Computed values

r2SCAN gives IrNi<sub>3</sub>Ru<sub>4</sub> (P2/m) a density of states within about 0.2 eV of the Fermi energy of 1.203 states/eV per atom, a VRH shear modulus G of 154.2 GPa, a modulus of elasticity (Hill average) of 393.6 GPa, a Voigt-Reuss-Hill Poisson ratio ν<sub>VRH</sub> of 0.277, a longitudinal acoustic velocity (polycrystalline average) of 6.276 km/s and a speed of sound (shear waves, polycrystal) of 3.487 km/s.
rev-vdW-DF2 gives HfPtSe<sub>6</sub>Sn (P3m1) (with the lattice vectors of HfSnPtS<sub>6</sub>) a calculated bandgap of 0.00 eV.
optB88-vdW gives V<sub>3</sub>Zn (Pm-3m) (NM calculation) a density of states within about 0.4 eV of the Fermi energy of 1.279 states/eV per atom.
PET-OMat-S (machine-learned potential) gives Ti3CoS6 (R3) (R3 order with 50% unlike pairs) a total energy with respect to the R-3-ordered phase of 37.88 meV per atom.
r2SCAN gives InSb (Pmna) (ε = +3% along [001], all other strain components zero) (remark: doubtful) a total energy per atom referenced to zero strain of 7.623 meV per atom.
LDA gives C<sub>3</sub>Si<sub>5</sub> (P-4m2) (at p = 1.5 GPa) (remark: doubtful) a density of states within about 0.2 eV of the Fermi energy of 0.218 states/eV per atom.
r2SCAN predicts that CdSiP2 (I-42d) has an electron effective mass of 0.34 m_e.
HSE06+BSE predicts that ferroelectric orthorhombic HfO<sub>2</sub> (shear strain of +1.12% between the [010] and [001] directions) has an E<sub>b</sub> (lowest direct exciton) of 0.600 eV, a first bright exciton energy E<sub>X</sub> of 5.750 eV and a n<sub>BSE</sub>(589 nm) of 2.246. Measurements on unstrained HfO2 (phase not stated) find a refractive index of 1.95 (infrared).
SevenNet-0+D3(BJ) (machine-learned potential) predicts that AlLu<sub>2</sub>O<sub>6</sub>Sc (C2/m) has a volume per atom of 11.0 A^3/atom.
AM05 predicts that Au<sub>2</sub>Ge (Fm-3m) has a formation enthalpy of 0.08 eV per atom.
rVV10 gives C<sub>10</sub>H<sub>5</sub>ClF<sub>2</sub>As<sub>2</sub>OS (P-1) a calculated bandgap of 1.69 eV.
PBEsol gives Al<sub>2</sub>CuRu (P4/mmm) a volume per atom of 13.1 A^3/atom.